Calculated properties

Compound & Space group & Case & Theory & Remark & Result \\
\hline
α-cristobalite SiO2(101) with 2.4 OSiMe3 and 2.4 OH per nm² & - & Zr atom (in a molecule with no bond to the surface; bonded to 4 N) of intact adsorbed Zr(NEtMe)4, coverage 0.61 per nm² & PBEsol ΔSCF on r2SCAN+rVV10 geometries & not checked against measurements; one of several forms of this termination; less sure for a transition metal in a compound & core-level Zr 3d5/2 binding-energy shift (relative to Zr bonded to 4 N in gaseous Zr(NEtMe)4) -0.63 eV \\
amorphous In-Ga-Zn oxide (In:Ga:Zn = 3:2:1) & - & In atom (bonded to 5 O; 3.67 Å from the defect) at interstitial H (charge +1; as a hydroxyl; nearest metals Zn at 2.4 Å, In at 2.6 Å, Zn at 2.8 Å, Ga at 3.2 Å and Ga at 3.4 Å) & r²SCAN & not checked against measurements; a learned potential made the glass; without the cell's charged background, about 0.2 eV higher per unit of positive charge; with the core hole its sign may differ & initial-state In 1s core-level binding energy shift relative to the In average in the defect-free film -0.11 eV; ΔE_B(In 1s, initial state) with respect to the same site in the defect-free cell 0.12 eV \\
monoclinic HfO2 & P21/c & Lu on Hf's site next to Ta on Hf's site, charge -1, spin 1/2, about C1 symmetry, nucleus: O with 3 Hf at 2.11 to 2.27 Å and 1 Ta at 2.20 Å, 2.2 Å from the atom with the most spin & r2SCAN on HSE06 geometries & the sign means little, as η is near 1 & quadrupolar coupling constant χ of oxygen-17 1.06 MHz \\
ZrO2:Sr (Pca2₁, 6.25% cation-site substitution, 3.12% of O sites vacant for charge balance) & - & clamped to the polar phase's (111) plane at +2% biaxial strain, in its own lowest orientation, one quasi-random Zr30Sr2O62 cell & r2SCAN+rVV10 & the best-oriented polar phase is strongly distorted & mean Sr charge state from Bader partitioning, positive for electron loss 1.60 e; mean Zr charge state from Bader partitioning, positive for electron loss 2.68 e; mean O charge state from Bader partitioning, positive for electron loss -1.35 e \\
HfB2 & P6/mmm, no. 191 & Al dissolved, rich limits set by the pure elements or spontaneous vacancies, ignoring other compounds & RPBE on r2SCAN geometries & not checked against measurements; may not be converged with the cell's size; this route is in doubt & activation energy for interstitial diffusion at equilibrium under Hf-rich conditions, referenced to the most stable site 10.88 eV; activation energy for interstitial diffusion at equilibrium under B-rich conditions, referenced to the most stable site 12.70 eV \\
wurtzite AlN & P6_3mc, no. 186 & complex of a S-on-N substitution and a B-on-Al substitution (SN–BAl), charge +1, Cs symmetry, atom: the defect's B, with 3 N and 1 S as neighbours & PBEsol at r2SCAN's lattice & - & highest single-atom vibrational wavenumber with all other atoms frozen 699 1/cm \\
hydroxylated MgO(111) surface with 13.1 bridging OH groups per nm² & - & surface O atom (bonded to H and 3 Mg, and to Zr of the adsorbate; donating an H bond to Cl; 0.2 Å above the adsorbate-free surface's top heavy atom; one of 3 alike) beside intact adsorbed ZrCl4, coverage 1.09 per nm² & HSE06 ΔSCF on r2SCAN+rVV10 geometries & its lab check passed, but had no case like this & binding energy E_b of the oxygen 1s level with respect to the vacuum level of the surface without adsorbates (calibrated to one measured line) 534.24 eV; O 1s core-level shift with respect to the substrate line 2.15 eV \\
B-Nb2O5 & C2/c & Bi on Nb's site & r²SCAN & this charge state isn't settled & Bader charge on Bi for defect charge state q = +2 2.65 e \\